Calculated properties

We ran DFT (PBEsol) on Sc6InN7 (R-3m) ((0001) in-plane biaxial strain of +4.5%) and found that its out-of-plane strain normal to (0001) is -2.171 %.
We ran DFT (PBE) on RuIr3O8 (R-3) ((0001) in-plane biaxial strain of -2.4%) and found that its out-of-plane strain normal to (0001) is 1.749 %.
We ran DFT (PBE) on HfZrTi2N4 (R3m) ((0001) in-plane biaxial strain of +2%) and found that its out-of-plane strain normal to (0001) is -1.487 %.
We ran rev-vdW-DF2 on MoSeTe (P6_3mc) ((0001) in-plane biaxial strain of +1%) and found that its out-of-plane strain normal to (0001) is -0.447 %.
When ScZnInO4 (R3m) ((0001) in-plane biaxial strain of +3%) is calculated with DFT (PBEsol), the out-of-plane strain normal to (0001) is -2.741 %.
When CuNiSe2 (P3m1) ((0001) in-plane biaxial strain of -2%) is calculated with r2SCAN meta-GGA, the out-of-plane strain normal to (0001) is 1.690 %.
When ZnSiN2 (R3m) ((0001) in-plane biaxial strain of +0.8%) is calculated with DFT (PBE), the out-of-plane strain normal to (0001) is -0.382 %.
We ran DFT (PBEsol) on ScTaInC (P63mc) (-1.6% biaxial strain in the (0001) plane) and found that its out-of-plane strain normal to (0001) is 0.817 %.
When Ti3C2Ge (P6_3/mmc) ((0001) in-plane biaxial strain of -0.8%) is calculated with DFT (PBEsol), the out-of-plane strain normal to (0001) is 0.471 %.
When Sn2SSe3 (P-3m1) ((0001) in-plane biaxial strain of -1.5%) is calculated with PBE+D3(BJ), the out-of-plane strain normal to (0001) is 1.486 %.
When NbSiC2 (P3m1) (-0.8% biaxial strain in the (0001) plane) is calculated with DFT (PBE), the out-of-plane strain normal to (0001) is 0.526 %.
When CuCrAsI (R3m) ((0001) in-plane biaxial strain of +3%) is calculated with DFT (PBE), the out-of-plane strain normal to (0001) is -3.227 %.